transition-state theory on r2SCAN+rVV10 run on methylated a-SiO2 (SiOCH model) with 2.8 Si-CH3 and 1.4 OH per nm², (1-ethyl-1,4-cyclohexadiene)(ethylbenzene)ruthenium adsorbed, 1.45 nm² cell (remark: not checked against measurements; one patch of a glass that a learned potential made; the slab may have a lower form) finished: molecular desorption activation energy from the local Arrhenius slope at 250 °C = 0.78 eV, log10 of the pre-exponential factor for molecular desorption in s⁻¹ at 250 °C = 18.4, decadic logarithm of the molecular desorption rate constant in s⁻¹ at 150 °C = 9.0, decadic logarithm of the molecular desorption rate constant in s⁻¹ at 250 °C = 10.8, decadic logarithm of the molecular desorption rate constant in s⁻¹ at 350 °C = 12.0, decadic logarithm of the molecular desorption rate constant in s⁻¹ at 450 °C = 12.9
LDA run on layered hexagonal (held flat) GaN with La on 8.33% of the cation sites, clamped to the wurtzite phase's (0001) plane at +2% biaxial strain, one quasi-random Ga44La4N48 cell (remark: not checked against measurements) finished: a-axis length = 3.287 Å, unit-cell edge c = 4.948 Å
HSE06 on r2SCAN geometries run on amorphous phase of In-Ga-Zn-O with 2:1:1 cation stoichiometry, O atom (bonded to 2 In and 1 Ga at 1.89 to 2.19 Å), defect-free, quenched sample 4 (remark: such values missed their lab check; a learned potential made the glass; the sign means little, as η is near 1) finished: ¹⁷O quadrupole coupling constant (C_Q) = 5.16 MHz
a collision-limit estimate on CCSD(T)//PBE0-D3(BJ) run on the gas-phase reaction Fe(C6H6)(chd) → Fe(chd) + C6H6, chd: 1,3-cyclohexadiene (remark: not checked against measurements; a large T1 diagnostic; the program warned about an electronic state) finished: log10 of the upper-bound first-order rate constant (s⁻¹) in the high-pressure limit at 200 °C = -15.3, log10 of the upper-bound first-order rate constant (s⁻¹) in the high-pressure limit at 300 °C = -9.0, log10 of the upper-bound first-order rate constant (s⁻¹) in the high-pressure limit at 400 °C = -4.7
transition-state theory on optB88-vdW//r2SCAN+rVV10 run on bare TiN(100), reaction MoOCl4 → MoOCl3* + Cl* at a full inhibitor layer of butylphosphonic acid (bound by BuPO3H2 → PC4H10O3* + ½ H2; 5.6 per nm²), less one molecule per cell,, 1.78 nm² cell, gas at 10 Pa (remark: not checked against measurements; a product has no bond to the surface, and might desorb; each molecule is taken to wait as the bound ion; from a constrained structure, not a true saddle; its electronic state is in doubt; the adsorbed precursor is ionized, so this holds only at about one per cell; the product can fall back, so it assumes a further step that takes 1 s; with estimated vibrations) finished: log10 of the net turnover frequency in s⁻¹ at 250 °C, neglecting competing reactions = -0.1, log10 of the net turnover frequency in s⁻¹ at 400 °C, neglecting competing reactions = -0.8, log10 of the net turnover frequency in s⁻¹ at 550 °C, neglecting competing reactions = -3.1
r2SCAN ΔSCF on r2SCAN+rVV10 geometries run on hydroxylated tetragonal SrTiO3(001), SrO-ended, with 3.3 OH that bridge two Sr and 3.3 lattice OH per nm², surface O atom (bonded to Ti and 4 Sr; 1.6 Å below the surface's top heavy atom; one of 4 alike) (remark: its lab check passed, but had no case like this; the real surface's full reconstruction is left out; the surface is metastable, as it has a lower form) finished: O 1s binding energy (referenced to the vacuum level, calibrated to one measured line) = 532.22 eV, O 1s binding energy shift relative to the substrate peak = -0.26 eV, initial-state component of the O 1s binding energy shift with respect to the substrate line = -0.30 eV, relaxation contribution to the O 1s chemical shift with respect to the substrate peak = 0.04 eV
r2SCAN run on amorphous InGaZnO4 (cooled at 3 K/ps), Zn atom (bonded to 4 O; 3.52 Å from the defect) at interstitial H (charge -1; as H on metal; nearest metals Zn at 1.6 Å, Zn at 1.8 Å, Ga at 3.0 Å, Zn at 3.4 Å and Zn at 3.4 Å) (remark: such values missed their lab check; a learned potential made the glass; usually not the lowest form at this charge; includes a lasting rearrangement of the glass) finished: ⁶⁷Zn NMR quadrupolar coupling parameter C_Q = -23.6 MHz, electric field gradient asymmetry parameter = 0.88
r2SCAN run on Cu at the (11-24)[1-100] symmetric tilt grain boundary in hcp Ru, substituting for Ru, 3.1 solute atoms per nm² finished: minimum Cu-Ru internuclear distance = 2.71 Å, net Bader charge of the Cu solute atom = 0.07 e, increase in normal expansion over the pure, solute-free grain boundary = -0.02 Å
PBEsol run on Mo (space group Im-3m), Mo-site Y impurity at the screw dislocation (b = 1/2⟨111⟩), Burgers vector 1/2⟨111⟩, line along ⟨111⟩, one defect per 8.1 Å of line (remark: the same calculation in r2SCAN missed its lab check in other metals) finished: dislocation binding energy E_b (E_b > 0 means attraction) = 0.42 eV
rev-vdW-DF2//r2SCAN+rVV10 run on otherwise H-covered Si(001)-(2×1) with an in-plane strain of −1.5%, reaction Cl* + H* → HCl(g) (recombinative desorption; both atoms leave one Si atom) with both atoms from the first of two neighbouring top atoms that aren't dimerised (SiH-Cl and SiH-H), 2.29 nm² cell (remark: not checked against measurements) finished: ΔE_rxn (separated products) = 2.18 eV, reaction energy to the adsorbed products, before desorption = 1.92 eV, product desorption energy = 0.26 eV
r2SCAN run on H-decorated O vacancy near the interface of amorphous Al2O3 on amorphous InGa3Zn2O8, 1.2 Å into the amorphous Al2O3 from interface 1 (remark: one site in one model; a nearby site is lower; a lower state of another sort isn't counted; includes a wider rearrangement of the stack; a lower structure may be missing; the passivant doesn't stay bonded at the defect; its depth differs with its charge; not checked against measurements) finished: hydrogen binding energy (positive when bound, relative to the free atom) for E_F at the top of the valence band of amorphous InGa3Zn2O8 = 4.59 eV, H binding energy with E_F at midgap of a-InGa3Zn2O8 (free-atom reference, positive = bound) = 3.73 eV, dissociation energy for release of a free H atom, E_F = E_CBM of a-InGa3Zn2O8 = 2.88 eV
HSE06 run on monoclinic HfO2 (space group P21/c), interstitial Rh, net spin 1 μB at charge +2 and 0 μB at charge +1 (remark: such values missed their lab check) finished: emission FWHM at 0 K for electron capture in charge state +2 = 0.50 eV
a collision-limit estimate on r2SCAN-D4//PBE0-D3(BJ) run on gas-phase reaction GaH3(py) → GaH3 + pyridine, py: pyridine (remark: not checked against measurements) finished: log10 of the upper-bound first-order rate constant (s⁻¹) in the high-pressure limit at 200 °C = 5.7, log10 of the upper-bound first-order rate constant (s⁻¹) in the high-pressure limit at 300 °C = 7.6, log10 of the upper-bound first-order rate constant (s⁻¹) in the high-pressure limit at 400 °C = 9.0
r2SCAN-D4//ωB97X-D3(BJ) run on gaseous MoCl5(OMe2)⁻, triplet, anion of: pentachloro(dimethyl ether)molybdenum (remark: the singlet is spin-contaminated, so the true gap is probably about twice this) finished: electronic energy difference (singlet minus triplet) = 0.38 eV
transition-state theory on optB88-vdW//r2SCAN+rVV10 run on a-Si3N4 surface bearing 4.3 NH2 groups and 4.3 NH groups per nm², reaction [C5H7O2]* + TiCl4 → Cl* + [C5H7O2]TiCl3 at a full inhibitor layer of acetylacetone (enol) (bound by Hacac + NH2* → C5H7O2* + NH3; 3.4 per nm²), 1.16 nm² cell, gas at 10 Pa (remark: not checked against measurements; its edge-sharing tetrahedra may be unusually reactive; one patch of a glass that a learned potential made; the slab has a lower form; with estimated vibrations) finished: activation energy from the local Arrhenius slope for gaseous product desorption at 250 °C = 1.10 eV, decadic logarithm of the rate constant for release of the gaseous product from the surface in s⁻¹ at 250 °C = 8.7
PBEsol run on Mo3Si (space group Pm-3n), P at an interstitial site (P_{i}) (remark: not checked against measurements; a host atom left its site as it relaxed) finished: relative formation energy of P (most stable site = 0) under extreme Mo-rich conditions, at which a native defect forms at no energy cost = 7.02 eV, relative formation energy of P (most stable site = 0) under extreme Si-rich conditions, at which a native defect forms at no energy cost = 4.77 eV, formation energy relative to the most stable P site, at the midpoint of the chemical potential range = 5.62 eV
r2SCAN run on H_i in a-In-Zn-O (In:Zn = 1:3), charge -1, with H bonded to Zn at 1.71 Å, Zn at 1.76 Å, and 2.65 Å from the nearest O (remark: a learned potential made the glass; this method's wavenumbers just missed their lab check) finished: highest harmonic wavenumber of H = 1311 cm^-1, net atomic charge of H from Bader analysis = -0.45 e
r2SCAN run on LiMg2Ga (space group Fm-3m), r2SCAN structure finished: mean Fermi velocity v_F = 7.07 ×10⁵ m/s
PBE0-D3(BJ)//ωB97X-D3(BJ) run on gas-phase dissociative electron attachment e⁻ + Al(CH2tBu)Cl2 → Al(CH2tBu)Cl + Cl⁻ (remark: not checked against measurements) finished: reaction threshold energy from thermochemistry at 0 K = 1.43 eV
r2SCAN run on a-InZnO (In:Zn = 1:1), H atom (of a hydroxyl; nearest O at 0.972 and 2.39 Å; its O has Zn at 2.04 Å (which has 4 O), Zn at 2.12 Å (4 O), Zn at 2.21 Å (5 O)) at interstitial H (charge -1; as a hydroxyl; nearest metals Zn at 2.4 Å, Zn at 2.6 Å, Zn at 2.7 Å, Zn at 2.7 Å and Zn at 2.9 Å) (remark: such values missed their lab check, which had only other elements; a learned potential made the glass; it may ionize in a larger cell; metals trap two of the electrons, and in HSE06 such forms are almost never as stable as charge +1; includes a lasting rearrangement of the glass) finished: C_Q (e²qQ/h) of ²H = 0.284 MHz, electric field gradient asymmetry parameter = 0.06
r2SCAN ΔSCF run on amorphous phase of In-Ga-Zn-O with 2:2:1 cation stoichiometry, In atom (neighbours O at 2.09, 2.14, 2.17, 2.20 and 2.39 Å; nearest metal Ga at 3.08 Å; 3.12 Å from the defect) at interstitial H (charge +1; as a hydroxyl; nearest metals Ga at 2.5 Å, Ga at 2.5 Å, In at 2.6 Å, Ga at 2.7 Å and In at 3.1 Å) (remark: not checked against measurements; a learned potential made the glass; without the cell's charged background, about 0.2 eV higher per unit of positive charge) finished: In 3d BE shift vs. mean In BE of the defect-free film = 0.69 eV
LAK + Boltzmann transport with a constant mean free path run on Lu3Cu4Ge4 (space group Immm), r2SCAN structure, axes a < b < c (remark: not checked against measurements) finished: three-axis-averaged transverse orbital Δρ/ρ(0) at Bℓ = 100 T nm (ℓ the mean free path) = 1.5 %, three-axis-averaged transverse orbital Δρ/ρ(0) at Bℓ = 1000 T nm (ℓ the mean free path) = 36 %, longitudinal orbital magnetoresistance Δρ/ρ at Bℓ = 100 T nm, averaged over three axes = 0.45 %, longitudinal orbital magnetoresistance Δρ/ρ at Bℓ = 1000 T nm, averaged over three axes = 7.6 %
LAK on r2SCAN geometries run on amorphous In-Ga-Zn oxide (In:Ga:Zn = 1:1:4), O atom (bonded to 1 In, 1 Ga and 1 Zn; 2.72 Å from the defect) at an O vacancy holding one H (charge -1; as H on metal; the missing O was bonded to 1 Ga and 2 Zn; nearest metals Ga at 1.9 Å, Zn at 2.0 Å, Zn at 2.5 Å, Zn at 3.5 Å and Zn at 3.6 Å) (remark: such values missed their lab check; a learned potential made the glass; metals trap two of the electrons, and in HSE06 such forms are almost never as stable as charge +1; includes a lasting rearrangement of the glass) finished: ¹⁷O quadrupole coupling constant (C_Q) = 4.92 MHz
ωB97X-D3(BJ) run on gaseous ZnEt(NHtBu), name: (tert-butylamido)(ethyl)zinc finished: centre-to-ligand Zn–C distance = 1.941 Å, Zn–N distance = 1.816 Å, bond angle ∠(C–Zn–N) = 178 °
PBEsol (partly with r2SCAN force constants) + T-matrix and Boltzmann transport run on 3C-SiC, Zr replacing Si (Zr_{Si}), neutral, 1e20 defects/cm³ (remark: the same calculation in r2SCAN missed its lab check; from a small supercell, whose images affect the defect strongly) finished: mean defect scattering rate of 2 THz phonons = 1.0 ns⁻¹, mean defect scattering rate of 3 THz phonons = 11 ns⁻¹, mean defect scattering rate of 4 THz phonons = 220 ns⁻¹, mean defect scattering rate of 6 THz phonons = 130 ns⁻¹, mean defect scattering rate of 8 THz phonons = 98 ns⁻¹, mean defect scattering rate of 12 THz phonons = 65 ns⁻¹
LDA run on rutile TiO2, (111) film at +1% biaxial strain, space group C2/c, the ideal rutile cell's axes a ≤ b (remark: the same calculation in PBEsol on the r2SCAN+rVV10 structure missed its lab check; its symmetry isn't settled) finished: optical dielectric constant along the a axis = 7.34, clamped-ion permittivity along the b axis = 7.34, electronic (ion-clamped) permittivity along c = 8.90
rev-vdW-DF2 run on the sublimation 1/2 Ga2(dmae)2(Me)4(s) → GaC6H16NO(g), molecular crystal, space group Pna21, hypothetical packing copied from the In analogue (remark: this method missed its lab check on differences between like compounds; probably too high, as the crystal has no thermal expansion or disorder) finished: entropy of sublimation at 298 K and 1 bar = 207 J/(mol K)
one-shot HSE06 on r2SCAN+rVV10 orbitals and geometries run on freestanding (001)-oriented Hf0.5Zr0.5O2 thin film 3 cation layers thick, cut from the ferroelectric orthorhombic Pca2_1 phase, polar axis c, Hf and Zr in alternate planes, with 1 × (F⁻ added on the positive face and O replaced by F on the negative face) per 26 Å² cell (remark: this method missed its lab check; the k-mesh can miss a band edge) finished: ionisation energy from the bulk band edge (polarisation's positive face) = 7.58 eV, ionization energy from the bulk VBM at the negative polar surface = 8.91 eV
r2SCAN + Boltzmann transport with a constant mean free path run on Mo5Ge3 (space group I4/mcm), r2SCAN structure (remark: this method missed its lab check) finished: single-band carrier concentration at 295 K from the absolute value of the mean R_H = 1.77 ×10²² cm⁻³, Hall mobility per nm of mean free path at 295 K = 2.09 cm2/V·s
scalar-relativistic ωB97M-V run on an isolated pair of neutral Kr and Mo atoms, lowest electronic state found, head-on collision, by centre-of-mass energy (remark: not checked against measurements) finished: apsis of the collision at 1000 eV = 0.640 Å, apsis of the collision at 3000 eV = 0.4603 Å
r2SCAN+rVV10 run on InP, Sr replacing In (Sr_{In}) finished: Bader charge on Sr for defect charge state q = +1 = 1.47 e, Bader charge on Sr for defect charge state q = -1 = 1.41 e
harmonic transition-state theory on RPBE//rev-vdW-DF2 run on reaction ScHBr2* + H* → ScBr2* + H2* on the Al/Sc-terminated Al3Sc(111) surface (remark: the saddle is only one stage's, and another may be higher; DFT didn't follow the whole path) finished: log10 of the forward rate constant in site⁻¹ s⁻¹ at 200 °C and unit coverages = 4.5, log10 of the forward rate constant in site⁻¹ s⁻¹ at 300 °C and unit coverages = 6.0, log10 of the forward rate constant in site⁻¹ s⁻¹ at 400 °C and unit coverages = 7.1, log10 of the reverse rate constant in s⁻¹ at 300 °C, per site at unit coverages = 8.9